Calculated properties

Task: estimate the r2SCAN on HSE06 geometries result for the C–Cu complex (C(Si)–Cu(i)) in quartz (SiO2) [P3_221] (charge +2, spin 1/2, about C1 symmetry, nucleus: Cu with 3 O at 1.80 to 2.14 Å and 1 Si at 2.61 Å, part of the defect and with the most spin) (remark: transition-metal guests' couplings missed their lab check; much of the isotropic part may be the PAW potential's error; the orbital term is left out, and may be large).
Answer: isotropic ⁶³Cu HFCC 612 MHz

Q: What does r2SCAN on HSE06 geometries give for Cu on Ga's site in wurtzite GaN [P63mc] (charge +1, spin 3/2, about C3v symmetry, nucleus: Cu with 4 N at 1.96 Å, part of the defect and with the most spin) (remark: transition-metal guests' couplings missed their lab check; much of the isotropic part may be the PAW potential's error; the orbital term is left out, and may be large)?
A: The isotropic ⁶³Cu HFCC is -187 MHz.

Task: estimate the DD-PBE0 on HSE06 geometries result for Cu on Zn's site in wurtzite ZnO [P63mc] (charge 0, spin 1/2, about Cs symmetry, nucleus: Cu with 4 O at 1.89 to 2.01 Å, part of the defect and with the most spin) (remark: transition-metal guests' couplings missed their lab check; much of the isotropic part may be the PAW potential's error; its structure isn't quite that of the measured centre; the orbital term is left out, and may be large).
Answer: isotropic ⁶³Cu HFCC -219 MHz

Task: estimate the DFT-HSE06 result for a substitutional Cu impurity in cubic diamond (C) (charge -2, spin 1/2, about Cs symmetry, nucleus: Cu with 6 C at 1.78 to 2.49 Å, part of the defect and with the most spin) (remark: transition-metal guests' couplings missed their lab check; much of the isotropic part may be the PAW potential's error; the orbital term is left out, and may be large).
Answer: isotropic ⁶³Cu HFCC -98.5 MHz

Q: What does PBEsol on HSE06 geometries give for Cu on Si's site in diamond cubic Si [Fd-3m] (charge 0, spin 1/2, about Cs symmetry, nucleus: Cu with 4 Si at 2.28 to 2.37 Å, part of the defect, 2.37 Å from the atom with the most spin) (remark: transition-metal guests' couplings missed their lab check; not the lowest state that a search found; not HSE06's ground state; a mean over unlike nuclei or directions; may be spin-contaminated; sensitive to the k-mesh; much of the isotropic part may be the PAW potential's error; rough, as it's sensitive to the k-mesh; the orbital term is left out, and may be large)?
A: The isotropic ⁶³Cu HFCC is -21.1 MHz.

Task: estimate the DFT-HSE06 result for a Cu dopant on a Si site in sinoite (Si2N2O) (charge -2, spin 1/2, about C1 symmetry, nucleus: Cu with 1 O at 1.85 Å and 3 N at 1.89 to 2.02 Å, part of the defect and with the most spin) (remark: transition-metal guests' couplings missed their lab check; much of the isotropic part may be the PAW potential's error; the orbital term is left out, and may be large).
Answer: isotropic ⁶³Cu HFCC -142 MHz

Q: What does DD-PBE0 on HSE06 geometries give for Cu on Hf's site in HfZrO4 [Pc] (polar orthorhombic phase, Hf and Zr in alternate (001) planes, charge -1, spin 1, about C1 symmetry, nucleus: Cu with 5 O at 1.93 to 2.09 Å, part of the defect and with the most spin) (remark: transition-metal guests' couplings missed their lab check; much of the isotropic part may be the PAW potential's error; the orbital term is left out, and may be large)?
A: The isotropic ⁶³Cu HFCC is -272 MHz.

Q: What does PBEsol on HSE06 geometries give for a Cu dopant on a Ti site in rutile (TiO2) (charge -2, spin 1/2, about C2h symmetry, nucleus: Cu with 6 O at 1.97 to 2.10 Å, part of the defect and with the most spin) (remark: transition-metal guests' couplings missed their lab check; much of the isotropic part may be the PAW potential's error; the orbital term is left out, and may be large)?
A: The isotropic ⁶³Cu HFCC is -143 MHz.

Task: estimate the r2SCAN on HSE06 geometries result for a Cu dopant on a Si site in 4H-SiC [P6_3mc] (4H polytype, charge -1, spin 1, on the hexagonal site of Si, about C3v symmetry, nucleus: Cu with 4 C at 2.00 to 2.03 Å, part of the defect and with the most spin) (remark: transition-metal guests' couplings missed their lab check; not fully relaxed; much of the isotropic part may be the PAW potential's error; the orbital term is left out, and may be large).
Answer: isotropic ⁶³Cu HFCC -122 MHz

Task: estimate the PBEsol on HSE06 geometries result for a Cu dopant on an In site in bixbyite In2O3 [Ia-3] (charge +1, spin 3/2, on the In site with 6 O at a mean 2.18 Å, about C1 symmetry, nucleus: Cu with 6 O at 1.99 to 2.08 Å, part of the defect and with the most spin) (remark: transition-metal guests' couplings missed their lab check; the ground state is unsure; not a gapped ground state in this method; much of the isotropic part may be the PAW potential's error; the orbital term is left out, and may be large).
Answer: isotropic ⁶³Cu HFCC -131 MHz

Task: estimate the DD-PBE0 on HSE06 geometries result for a Cu dopant on a Ti site in antiferrodistortive TiSrO3 (charge -2, spin 1/2, about C1 symmetry, nucleus: Cu with 6 O at 1.98 to 2.11 Å, part of the defect and with the most spin) (remark: transition-metal guests' couplings missed their lab check; much of the isotropic part may be the PAW potential's error; some of the distortion may be the host's own; the orbital term is left out, and may be large).
Answer: isotropic ⁶³Cu HFCC -217 MHz

Task: estimate the r2SCAN on HSE06 geometries result for a Cu dopant on a Ga site in beta-Ga2O3 [C2/m] (charge -1, spin 1/2, on the Ga site with 6 O at a mean 2.00 Å, about C1 symmetry, nucleus: Cu with 6 O at 1.95 to 2.25 Å, part of the defect and with the most spin) (remark: transition-metal guests' couplings missed their lab check; much of the isotropic part may be the PAW potential's error; the orbital term is left out, and may be large).
Answer: isotropic ⁶³Cu HFCC -197 MHz